DFT results

I4/mmm In(101) on P-3m1 La2O3(0001) by r2SCAN+rVV10 -> closest atomic contact across the interface 2.36 Å, interfacial dipole 0.780 eV